First-principles data

When the transition state of the gas-phase abstraction MoO2Cl2 + GeH3 → MoO2Cl + GeH3Cl (doublet path) is calculated with ωB97X-D3(BJ), the imaginary frequency magnitude is 102 cm⁻¹, the length of the additional Mo-Ge bond between the two reactants is 2.80 angstrom, the Mayer bond order of the additional Mo–Ge bond between the two reactants is 0.45, the Hirshfeld fragment charge (first reactant) is -0.24 e and the spin density summed over the first reactant's atoms is 0.76. When the TS of the oxidative addition Ru(CO)₄(g) + H₂S(g) → RuH(SH)(CO)₄(g) (reaction path with spin multiplicity 1) is calculated with ωB97X-D3(BJ), the imaginary frequency magnitude is 598 cm⁻¹ and the Hirshfeld fragment charge (first reactant) is 0.08 e. We ran ωB97X-D3(BJ) on the TS of the oxidative addition CoCl₂(g) + H₂O(g) → CoH(OH)Cl₂(g) (via the spin-doublet route) and found that its imaginary frequency magnitude is 904 cm⁻¹, its Hirshfeld fragment charge (first reactant) is -0.04 e and its spin density summed over the first reactant's atoms is 0.97. When the transition state of the gas-phase protolysis Ti(CH3CH(CH3)O)4 + HCOOH → Ti(CH3CH(CH3)O)3(HCOO) + CH3CH(CH3)OH (reaction path with spin multiplicity 1) is calculated with ωB97X-D3(BJ), the imaginary frequency magnitude is 258 cm⁻¹ and the Hirshfeld fragment charge (first reactant) is 0.04 e. We ran ωB97X-D3(BJ) on the transition state of the gas-phase ligand exchange RhCl(PF3)2 + SiH(CH3)3 → RhH(PF3)2 + SiCl(CH3)3 (singlet path, step 2 of 2) and found that its imaginary frequency magnitude is 103 cm⁻¹, its length of the additional Rh-Si bond between the two reactants is 2.69 angstrom, its Mayer bond order of the additional Rh–Si bond between the two reactants is 0.36, its length of the additional P-H bond between the two reactants is 2.31 angstrom, its Mayer bond order of the additional P–H bond between the two reactants is 0.14 and its Hirshfeld fragment charge (first reactant) is -0.04 e. We ran ωB97X-D3(BJ) on the first-order saddle point on the gas-phase protolysis pathway from In(CH₃)₃ + PH₃ to In(CH₃)₂(PH₂) + CH₄ (reaction path with spin multiplicity 1) and found that its imaginary frequency magnitude is 1447 cm⁻¹, its length of the additional In-H bond between the two reactants is 1.94 angstrom, its Mayer bond order of the additional In–H bond between the two reactants is 0.13 and its Hirshfeld fragment charge (first reactant) is 0.08 e. When the gas-phase protonolysis TS for IrCl₃ + HN(CH₃)₂ → Ir(N(CH₃)₂)Cl₂ + HCl (reaction path with spin multiplicity 1) is calculated with ωB97X-D3(BJ), the imaginary frequency magnitude is 180 cm⁻¹ and the Hirshfeld fragment charge (first reactant) is -0.11 e. We ran ωB97X-D3(BJ) on the transition state of the gas-phase protolysis WBr5 + CH3CH(CH3)OH → W(CH3CH(CH3)O)Br4 + HBr (doublet path) and found that its imaginary frequency magnitude is 916 cm⁻¹, its Hirshfeld fragment charge (first reactant) is -0.12 e and its spin density summed over the first reactant's atoms is 1.00. When the first-order saddle point on the gas-phase protolysis pathway from RhF₆ + HCl to RhClF₅ + HF (quartet path, step 2 of 2) is calculated with ωB97X-D3(BJ), the imaginary frequency magnitude is 117 cm⁻¹, the Hirshfeld fragment charge (first reactant) is -0.24 e and the spin density summed over the first reactant's atoms is 2.07. We ran ωB97X-D3(BJ) on the transition state of the gas-phase protolysis SiH(N(CH3)2)3 + HCOOH → SiH(N(CH3)2)2(OCHO) + HN(CH3)2 (singlet path) and found that its imaginary frequency magnitude is 76 cm⁻¹ and its Hirshfeld fragment charge (first reactant) is 0.34 e. When the transition state of the gas-phase ligand exchange Ru(CH3)Cp(CO)2 + GeH4 → RuHCp(CO)2 + GeH3CH3 (singlet path, step 2 of 2) is calculated with ωB97X-D3(BJ), the imaginary frequency magnitude is 61 cm⁻¹, the length of the additional Ru-Ge bond between the two reactants is 2.54 angstrom, the Mayer bond order of the additional Ru–Ge bond between the two reactants is 0.52 and the Hirshfeld fragment charge (first reactant) is -0.02 e. When the first-order saddle point on the gas-phase protolysis pathway from WO(CH₃O)₂Cl₂ + CH₃OH to WO(CH₃O)₃Cl + HCl (reaction path with spin multiplicity 1) is calculated with ωB97X-D3(BJ), the imaginary frequency magnitude is 408 cm⁻¹ and the Hirshfeld fragment charge (first reactant) is -0.05 e. We ran ωB97X-D3(BJ) on the first-order saddle point on the gas-phase protolysis pathway from Co(CH₂CHCH₂)(CO)₃ + H₂O₂ to Co(OOH)(CO)₃ + CH₃CHCH₂ (reaction path with spin multiplicity 1) and found that its imaginary frequency magnitude is 1112 cm⁻¹ and its Hirshfeld fragment charge (first reactant) is -0.02 e. When the transition state of the gas-phase protolysis Rh(MeCp)(chd) + N2H4 → Rh(NH2NH)(chd) + MeCpH (singlet path; MeCpH: 1-methylcyclopentadiene, chd: 1,3-cyclohexadiene) is calculated with ωB97X-D3(BJ), the imaginary frequency magnitude is 559 cm⁻¹ and the Hirshfeld fragment charge (first reactant) is 0.12 e. We ran ωB97X-D3(BJ) on the transition state of the gas-phase ligand exchange MoCp2Cl2 + AlCl3 → MoCpCl3 + AlCpCl2 (step 2 of the 2-step singlet mechanism) (remark: spin-contaminated) and found that its imaginary frequency magnitude is 74 cm⁻¹, its length of the additional Mo-Cl bond between the two reactants is 3.26 angstrom, its Mayer bond order of the additional Mo–Cl bond between the two reactants is 0.18, its Hirshfeld fragment charge (first reactant) is 0.15 e and its absolute value of the total spin population summed over the first reactant's atoms is 0.04. We ran B3LYP-D4/C-PCM on the first transition state in the aqueous oxidation of the Ga-N bond of Ga(OH)2(H2O)-NH2 (a cluster model of GaN) by H2O2 (3 further explicit waters, etchant at 1 mol/L, multistep oxidation; at this point: Ga-O forms and 2 H transfers) and found that its imaginary frequency magnitude is 888 cm⁻¹. We ran ωB97X-D3(BJ) on the transition state of the gas-phase ligand exchange Rh(hfac)(CO)2 + AlH(CH3)2 → RhH(CO)2 + Al(hfac)(CH3)2 (singlet path, step 2 of 2; hfac: hexafluoroacetylacetonate) and found that its imaginary frequency magnitude is 68 cm⁻¹, its length of the additional Rh-Al bond between the two reactants is 2.65 angstrom, its Mayer bond order of the additional Rh–Al bond between the two reactants is 0.27 and its Hirshfeld fragment charge (first reactant) is 0.09 e. We ran ωB97X-D3(BJ) on the transition state of the gas-phase protolysis MoOF4 + H2O2 → MoO(OOH)F3 + HF (singlet path) and found that its imaginary frequency magnitude is 638 cm⁻¹ and its Hirshfeld fragment charge (first reactant) is -0.04 e. We ran ωB97X-D3(BJ) on the transition state of the gas-phase ligand exchange Rh(acac)(cod) + SiH2I2 → Rh(cod)I + SiH2IOC(CH3)(CHC(CH3)(O)) (singlet path; acac: acetylacetonate, cod: 1,5-cyclooctadiene) and found that its imaginary frequency magnitude is 61 cm⁻¹ and its Hirshfeld fragment charge (first reactant) is 0.25 e. When the transition state of the gas-phase silylation Co(Me-amd)2 + Si2H6 → Co(Me-amd)(SiH3) + SiH3N(C(CH3)(NCH3))(CH3) (quartet path; Me-amd: N,N'-dimethylacetamidinate) is calculated with ωB97X-D3(BJ), the imaginary frequency magnitude is 123 cm⁻¹, the length of the additional Co-Si bond between the two reactants is 2.32 angstrom, the Mayer bond order of the additional Co–Si bond between the two reactants is 0.47, the length of the additional Co-H bond between the two reactants is 1.71 angstrom, the Mayer bond order of the additional Co–H bond between the two reactants is 0.43 and the Hirshfeld fragment charge (first reactant) is 0.19 e. When the first-order saddle point on the gas-phase protolysis pathway from WO(OH)₃Cl + H₂O to WO(OH)₄ + HCl (reaction path with spin multiplicity 1) is calculated with ωB97X-D3(BJ), the imaginary frequency magnitude is 285 cm⁻¹ and the Hirshfeld fragment charge (first reactant) is 0.01 e. We ran ωB97X-D3(BJ) on the first-order saddle point on the gas-phase protolysis pathway from Hf(CH₃O)₄ + HI to Hf(CH₃O)₃I + CH₃OH (reaction path with spin multiplicity 1) and found that its imaginary frequency magnitude is 47 cm⁻¹ and its Hirshfeld fragment charge (first reactant) is 0.01 e. We ran ωB97X-D3(BJ) on the TS of the ligand exchange TaHF₄(g) + SiH₄(g) → TaH₂F₃(g) + SiH₃F(g) (reaction path with spin multiplicity 1) and found that its imaginary frequency magnitude is 314 cm⁻¹, its length of the additional Ta-Si bond between the two reactants is 3.05 angstrom, its Mayer bond order of the additional Ta–Si bond between the two reactants is 0.20 and its Hirshfeld fragment charge (first reactant) is -0.03 e. We ran ωB97X-D3(BJ) on the first-order saddle point on the gas-phase protolysis pathway from RhF₆ + HCOOH to Rh(HCOO)F₅ + HF (quartet path, step 3 of 3) and found that its imaginary frequency magnitude is 112 cm⁻¹, its Hirshfeld fragment charge (first reactant) is -0.24 e and its spin density summed over the first reactant's atoms is 2.03.